Simulation summary

We ran r2SCAN+rVV10 on the reaction HfCl4 → HfCl3* + Cl* at a full inhibitor layer of isopropanol (bound by iPrOH → C3H7O* + ½ H2; 3.4 per nm²), less one molecule per cell, on bare Cu(111) (1.48 nm² cell) and found that its Bader charge on the reacting Cu atom in the transition state is 0.08 e, its Bader charge on the reacting Hf atom in the transition state is 2.17 e and its Bader charge on the reacting Cl atom in the transition state is -0.59 e.